Simulation summary

When Ag₂AlInTe₄ [No. 82] (-0.8% isotropic strain within the (001) plane) is calculated with r²SCAN, the volume is 32.2 Å³ per atom.
When SnGeSi₂O₈ [No. 65] (under an applied pressure of 15 GPa) is calculated with PBEsol, the volume is 8.8 Å³ per atom.